Formula	Symmetry	Method	Result
RhSb<sub>2</sub>O<sub>6</sub>	P4<sub>2</sub>/mnm, #136	r2SCAN	electric field gradient (EFG) V<sub>zz</sub> at rhodium nuclei -10.3 ×10²¹ V/m²; η<sub>Q</sub>(Rh) 0.74; electric field gradient (EFG) V<sub>zz</sub> at antimony nuclei -6.75 ×10²¹ V/m²; η<sub>Q</sub>(Sb) 0.38; absolute value of the nuclear quadrupole coupling constant of antimony 88.7 MHz; highest Sb NQR frequency 25.9 MHz
SrY2Si2S8	Cc	r2SCAN	m<sub>h</sub>* (16° from c) 3.7 m_0; hole effective mass along [010] 9.4 m_0; hole effective mass at 16 degrees from the direction perpendicular to the bc plane 11 m_0